Simulation summary

With DFT-r2SCAN, we obtain for a neutral Ga vacancy (site 2 of 3) in Ca4MgGa3 (P4/mmm) (32-atom cell, from the pure elements) a defect formation energy of 1.65 eV.
With DFT-HSE06, we obtain for a neutral Cu-on-Sc antisite (Cu_Sc) in CaCu2Ge2Sc (P-3m1) (24-atom cell, from the pure elements) (remark: doubtful: it includes the strain energy of another functional's geometry) a defect formation energy of 2.83 eV.
With DFT-HSE06, we obtain for a neutral Ir vacancy (Vac_Ir) (site 2 of 2) in Ir6MoV (P-6m2) (24-atom cell, from the pure elements) (remark: doubtful: it includes the strain energy of another functional's geometry) a defect formation energy of 3.13 eV.
Calculations on a neutral Al-on-Ti antisite (Al_Ti) in AlPtTi (P63/mmc) (36-atom cell, from the pure elements) with DFT-PBEsol yield a defect formation energy of 0.53 eV.
Calculations on a neutral Zr vacancy (V_Zr) in N3Y2Zr (I4/mmm) (30-atom cell, from the pure elements) with DFT-r2SCAN yield a defect formation energy of 3.63 eV.
With OFR2, we obtain for a neutral P vacancy (V_P) in BaLiP (P-6m2) (54-atom cell, from the pure elements) (remark: doubtful: it includes the strain energy of another functional's geometry) a defect formation energy of 3.71 eV.
With N12, we obtain for a neutral Al-on-Rh antisite (Al_Rh) in AlCuPdRh (F-43m) (32-atom cell, from the pure elements) a defect formation energy of 1.00 eV.
With DFT-r2SCAN, we obtain for a neutral Ru vacancy (V_Ru) (next to 9 Al, 1 Ni and 4 Ru) in AgAl6NiRu2 (Amm2) (30-atom cell, from the pure elements) a defect formation energy of 2.26 eV.
Calculations on a neutral Mn-on-Fe antisite (Mn_Fe) in FeMn2O6Ta (R3) (40-atom cell, from the pure elements) with DFT-PBEsol yield a defect formation energy of -0.61 eV.
With r2SCAN+rVV10, we obtain for a neutral Cd vacancy (V_Cd) (next to 4 S) in Cd5S2Se3 (I-4m2) (30-atom cell, from the pure elements) a defect formation energy of 4.51 eV.
With r2SCAN+D4, we obtain for a neutral Cd-on-Sb antisite (Cd_Sb) in Cd2La2O2PSb (P4mm) (32-atom cell, from the pure elements) (remark: doubtful: it includes the strain energy of another functional's geometry) a defect formation energy of 1.89 eV.
With DFT-HSE06, we obtain for a neutral Pd vacancy (V_Pd) in InPdTi6 (Pm-3) (32-atom cell, from the pure elements) (remark: doubtful: it includes the strain energy of another functional's geometry) a defect formation energy of 4.75 eV.
With DFT-r2SCAN, we obtain for a neutral Ni vacancy (V_Ni) in NiSnZr4 (P4/mcc) (24-atom cell, from the pure elements) a defect formation energy of 2.03 eV.
Calculations on a neutral Ca vacancy (V_Ca) in CaPtSr (F-43m) (48-atom cell, from the pure elements) with DFT-PBEsol (remark: doubtful) yield a defect formation energy of 0.92 eV.
Calculations on a neutral Se vacancy (V_Se) (site 1 of 3) in Sc6Se5Sn (C2/m) (36-atom cell, from the pure elements) with DFT-PBEsol yield a defect formation energy of 3.74 eV.
With DFT-r2SCAN, we obtain for a neutral Ca-on-Pd antisite (Ca_Pd) in As4Ca3Pd2 (C2/m) (36-atom cell, from the pure elements) a defect formation energy of 0.60 eV.
With r2SCAN+rVV10, we obtain for a neutral Mg-on-Pd antisite (Mg_Pd) (next to 8 Mg and 6 Pd) in HfMg3Pd4 (P4/mmm) (32-atom cell, from the pure elements) (remark: doubtful: it includes the strain energy of another functional's geometry) a defect formation energy of 1.25 eV.
Calculations on a neutral Al interstitial (Al_i) in AlAuLu (P31m) (27-atom cell, from the pure elements) with PET-OMat-S (machine-learned potential) yield a defect formation energy of 2.94 eV.
Calculations on a neutral H interstitial (H_i) in AlIn4P2Sb3 (P1) (30-atom cell, from the pure elements) with DFT-HSE06 (remark: doubtful: it includes the strain energy of another functional's geometry) yield a defect formation energy of 1.34 eV.
With DFT-PBEsol, we obtain for a neutral Ag vacancy (V_Ag) in Ag2CrGaO4 (C2/m) (32-atom cell, from the pure elements) a defect formation energy of 0.64 eV.
With DFT (LDA), we obtain for a neutral N interstitial (N_i) in HfN4Nb2V (P3m1) (32-atom cell, from the pure elements) (remark: doubtful: it includes the strain energy of another functional's geometry) a defect formation energy of 3.47 eV.
With DFT-r2SCAN, we obtain for a neutral Ge interstitial (Ge_i) in CGe5 (P-3m1) (36-atom cell, Ge-rich) a defect formation energy of 1.27 eV.
With DFT-PBEsol, we obtain for a neutral Nb vacancy (V_Nb) (next to 8 Nb) in Nb3Ti (Fm-3m) (32-atom cell, Ti-rich) (remark: doubtful) a defect formation energy of 1.82 eV.
With DFT-HSE06, we obtain for a neutral Ga vacancy (V_Ga) in Ga2In3N5 (Imm2) (30-atom cell, from the pure elements) a defect formation energy of 7.64 eV.
Calculations on a neutral Sb-on-Pt antisite (Sb_Pt) in MgPdPt4Sb (P4/mmm) (28-atom cell, from the pure elements) with MS-PBEl (remark: doubtful: it includes the strain energy of another functional's geometry) yield a defect formation energy of 0.63 eV.
Calculations on a neutral Hf vacancy (V_Hf) in AlCCrHf (P-6m2) (32-atom cell, from the pure elements) with DFT-r2SCAN yield a defect formation energy of 4.53 eV.
With DFT-PBEsol, we obtain for a neutral Si-on-Sn antisite (next to 3 C and 1 Si) in Sn2Si9C (P3m1) (36-atom cell, from the pure elements) a defect formation energy of -0.04 eV.
With DFT-PBEsol, we obtain for a neutral In-on-B antisite (In_B) in Al2BInP4 (Pm) (32-atom cell, from the pure elements) a defect formation energy of -1.37 eV.
Calculations on a neutral Pd vacancy (V_Pd) (next to 8 Pd, 2 Ta and 2 Te) in Pd6TaTe (P4/mmm) (32-atom cell, from the pure elements) with r2SCAN-L (remark: doubtful: it includes the strain energy of another functional's geometry) yield a defect formation energy of 1.18 eV.
With DFT-HSE06, we obtain for a neutral H interstitial (H_i) in AsCuO4 (I-4) (24-atom cell, from the pure elements) a defect formation energy of -2.33 eV.
Calculations on a neutral Pd vacancy (V_Pd) (site 1 of 3) in La3Pd4 (R-3) (28-atom cell, Pd-rich) with DFT-PBEsol yield a defect formation energy of 1.34 eV.
Calculations on a neutral Ba vacancy (V_Ba) in AgAu4Ba2Si3 (P-4m2) (30-atom cell, from the pure elements) with PET-OMAD-S (machine-learned potential) yield a defect formation energy of 3.32 eV.